Calculated properties

DD-PBE0 predicts that La substituting for Hf at the (100) twin boundary in monoclinic HfO$_{2}$ (q = -1, 1 solute atom per 1.10 nm²) (remark: not checked against measurements; no finite-size charge correction) has a minimum segregation energy over all sites, relative to a substitutional site in bulk HfO$_{2}$ (negative if bound) of -0.12 eV.